Computed values

| Crystal | Space group | Functional | Remark | SrSiO3–SrSiS3 mixing energy (Pm-3m endmembers as reference) [meV per atom] |
|---|---|---|---|---|
| SrSiSO2 | P4/mmm | RPA@r2SCAN | doubtful: the cell and its end members may not have kept one structure | 365.8 |